With hybrid DFT (HSE06), we obtain for a neutral Na vacancy (site 1 of 2) in Na3GaF6 (R-3) (30-atom cell, from the pure elements) (remark: doubtful: it includes the strain energy of another functional's geometry) an E_form of 7.7 eV.